With r2SCAN+rVV10, we obtain for a freestanding sheet of monoclinic Ni2Se3S (space group #12) (2L) an average DOS within approximately ±0.2 eV of the Fermi level of 0.465 states/eV per atom. Calculations on the (110) surface plane of tetragonal In4AgLa5 (space group #123) (10.4 Å thick) with BEEF-vdW yield an average DOS within approximately ±0.2 eV of the Fermi level of 1.073 states/eV per atom. Calculations on the (001) surface plane of orthorhombic Ga2IrO6 (space group #58) (12.5 Å thick) with r2SCAN yield an average DOS within approximately ±0.2 eV of the Fermi level of 0.463 states/eV per atom. With HSEsol, we obtain for tetragonal ZnRh5Fe4 (space group #123) an average DOS within approximately ±0.2 eV of the Fermi level of 0.227 states/eV per atom, a spin polarization near EF of -33.21 % and a largest atomic spin magnetic moment of 3.715 μB. Calculations on a (110) film of MgZrNi2 (about 9 Å thick) with r2SCAN yield an average DOS within approximately ±0.2 eV of the Fermi level of 0.673 states/eV per atom. Calculations on the (101) surface plane of tetragonal FeNaP (space group #129) (9.8 Å thick) with PBEsol yield an average DOS within approximately ±0.2 eV of the Fermi level of 0.604 states/eV per atom, a spin polarization near EF of -14.95 % and a largest atomic spin magnetic moment of 1.466 μB. Calculations on tetragonal AlPd8 (space group #139) with PBEsol yield an average DOS within approximately ±0.2 eV of the Fermi level of 1.072 states/eV per atom, a Voigt–Reuss–Hill shear modulus of 56.70 GPa, a modulus of elasticity (Hill average) of 155.4 GPa, a second-order elastic constant C11 of 300.2 GPa, a second-order elastic constant C12 of 118.9 GPa and a second-order elastic constant C13 of 180.4 GPa. Calculations on the (11-20) surface of Ag2Cu5 (space group R-3m) (4.0 Å film) with LDA (remark: doubtful) yield an average DOS within approximately ±0.2 eV of the Fermi level of 0.275 states/eV per atom. Calculations on the (110) surface plane of tetragonal YLa4Ca (space group #123) (10.4 Å thick) with r2SCAN+SOC yield an average DOS within approximately ±0.2 eV of the Fermi level of 1.569 states/eV per atom. With PBEsol, we obtain for the (101) surface plane of tetragonal TaHfGe (space group #129) (10.2 Å thick) an average DOS within approximately ±0.2 eV of the Fermi level of 0.836 states/eV per atom. With PBEsol, we obtain for a slab cut parallel to the (100) plane of Ti2HfO (film thickness ~9 Å, plane indexed on the ordered lattice, Ge replacing the outermost Ti atoms) an average DOS within approximately ±0.2 eV of the Fermi level of 0.647 states/eV per atom. Calculations on a slab cut parallel to the (10-10) plane of PdCo (~9 Å thick ({211} of the parent cubic lattice), outermost Pd replaced by Pt) with PBEsol yield an average DOS within approximately ±0.2 eV of the Fermi level of 1.306 states/eV per atom, a spin polarization near EF of -46.76 % and a largest atomic spin magnetic moment of 1.958 μB. With PBEsol, we obtain for Ca5Zn4Ga (space group P4/mmm) an average DOS within approximately ±0.2 eV of the Fermi level of 0.629 states/eV per atom, a Voigt–Reuss–Hill shear modulus of 25.73 GPa, a modulus of elasticity (Hill average) of 62.96 GPa, a second-order elastic constant C11 of 58.17 GPa, a second-order elastic constant C12 of 29.76 GPa and a second-order elastic constant C13 of 26.24 GPa. Calculations on the (10-10) surface plane of trigonal AlAuNiZr (space group #164) (3.7 Å thick) with r2SCAN yield an average DOS within approximately ±0.2 eV of the Fermi level of 0.700 states/eV per atom. With r2SCAN+D3(BJ), we obtain for hcp barium an average DOS within approximately ±0.2 eV of the Fermi level of 1.536 states/eV per atom and an avg. Fermi velocity vF of 2.787 10⁵ m/s. Calculations on a slab cut parallel to the (0001) plane of NiCo2Ta (film thickness ~12 Å, plane indexed on the ordered lattice, Cu replacing the outermost Co atoms) with PBEsol yield an average DOS within approximately ±0.2 eV of the Fermi level of 0.678 states/eV per atom.